We ran HSE06 ΔSCF on r2SCAN geometries on a hydroxyl's O at interstitial H (charge -1; with two electrons trapped on metals) in InGaZnO4 (amorphous, low density, 4.75 g/cm³) (remark: a learned potential made the glass; without the cell's charged background, about 0.2 eV higher per unit of positive charge; some sites may ionize in a larger cell; some sites include a lasting rearrangement of the glass; most sites are probably less stable than at charge +1) and found that its O 1s BE shift vs. the defect-free film's O mean (average of 32 sites) is 1.07 eV, its O 1s core-level binding energy shift relative to the O average in the defect-free film (minimum over 32 sites) is -0.16 eV, its O 1s core-level shift (CLS) from the mean O 1s BE of the defect-free film, maximum across 32 sites is 2.10 eV, its chemical shift of the O 1s binding energy with respect to its average in the defect-free film, averaged over the 4 O atoms bound to 2 In and 1 Zn is 1.27 eV, its chemical shift of the O 1s binding energy with respect to its average in the defect-free film, averaged over the 6 O atoms bound to 1 In and 1 Ga is 0.82 eV and its mean O 1s binding energy of the 5 sites bound to 1 In, 1 Ga and 1 Zn minus that of all O atoms in the defect-free film is 1.44 eV.